DFT results

hybrid DFT (HSE06) predicts that La replacing Sr in SrZr(PO4)2 (P-1, triclinic) (remark: further charges may be stable) has a donor level (0/+1) above E_v of 5.41 eV and a donor ionization energy (0/+1) of 0.69 eV.
DFT (r2SCAN) predicts that a neutral missing Te atom in IrTe2 (iridium ditelluride) (C2/m, monoclinic) (Wyckoff 4i, x = 0.22, y = 0, z = 0.74, tellurium-rich growth) has a ΔE_f without atomic relaxation of 2.93 eV and a change in net magnetic moment of 0.0 μ_B.
DFT (r2SCAN) predicts that niobium iron arsenide (NbFeAs) (Pnma, orthorhombic) has a Fe–As nearest-neighbor distance of 2.43 angstrom and a Nb–As nearest-neighbor distance of 2.64 angstrom.
r2SCAN+rVV10 gives C34H18O20Sr5 (P-1, triclinic) an exfoliation energy (E_exf) of 13.6 meV Å⁻², an E_exfoliation of 12 meV atom⁻¹, a depth of the monolayer valence band maximum below the vacuum level of 5.83 eV and a single-layer electron affinity of 1.91 eV.
DFT (r2SCAN) gives the (111) facet of yttrium tantalum nitride (YTaN2) (Pnma, orthorhombic) (outermost layer N, subsurface Y, Ta, N, YTa and 4 N) an outward relaxation of surface N atoms relative to the slab center of -0.15 angstrom.
DFT (r2SCAN) predicts that niobium cobalt arsenide (NbCoAs) (Pnma, orthorhombic) has a calculated E_g of 0.00 eV.
DFT (r2SCAN) gives the (0001) surface of MnAl2Si (P63/mmc) (ending in Al over MnSi) a γ_surf of 1.57 J/m².
hybrid DFT (HSE06) gives the (010) facet of Ba2P2S6 (barium hexathiohypodiphosphate) (P2_1/c, monoclinic) (outermost layer half a plane of S, subsurface half a plane of S and P, from the bulk band edges) a conduction band minimum below the vacuum level of 2.55 eV.
DFT (r2SCAN) gives the Hg2Ge2AsP3 (20-1) surface (C2, monoclinic) (outermost layer half a plane of P, subsurface Hg) an azimuthally averaged tensile surface stress of 1.5 N/m.
r2SCAN+U gives the (10-10) surface of BaCoO2 (P3121) (ending in CoO over Ba) an outward relaxation of surface Co atoms relative to the slab center of -0.44 angstrom and an outward relaxation of surface O atoms relative to the slab center of -0.01 angstrom.
PBE0 predicts that a complex of Ge replacing Si and H at an interstitial site in beta-silicon nitride has a transition level (-1/+1) above E_v of 3.40 eV.
DFT (r2SCAN) gives the GdPS (101) surface (Pnma, orthorhombic) (outermost layer Gd, subsurface Gd and S) an outward relaxation of surface Gd atoms relative to the slab center of -0.33 angstrom.